{"compound": "monoclinic HfSnSeS3", "space_group": "#12", "method": "PBEsol", "remark": "doubtful: it includes the strain energy of another functional's geometry", "energy of mixing from Sn2SeS3 and Hf2SeS3 in the P-3m1 structure [meV/atom]": 52.33}
{"compound": "monoclinic HfSn3Se2S6", "space_group": "#12", "method": "PBEsol", "remark": "doubtful: it includes the strain energy of another functional's geometry", "energy of mixing from Sn2SeS3 and Hf2SeS3 in the P-3m1 structure [meV/atom]": 53.75}